DFT results

Formula & Symmetry & Case & Method & Result \\
\hline
hexagonal Ta2Ni3Al & No. 194 & - & EAM (force field) & volume 13.8 Å³/atom \\
Ce3InC & R-3m & Hg substituting for In, 1 in 7 & DFT-PBEsol & density of states within about 0.4 eV of the Fermi level 3.085 states/eV per atom; spin polarisation near the Fermi level 30.22 %; net spin moment of the cell 9.717 μB; largest spin moment on one atom 0.368 μB \\